DFT results

r2SCAN predicts that the (100) surface of U4Tc7Ge6 in Im-3m (half a plane of U4Tc2 termination above Ge) has a specific surface energy of 2.3 J m-2.
r²SCAN+U predicts that Cu3Fe4V6O24 in P1 has a first-neighbor distance r(V–O) of 1.64 Å, a first-neighbor distance r(Cu–O) of 1.87 Å and a first-neighbor distance r(Fe–O) of 1.87 Å.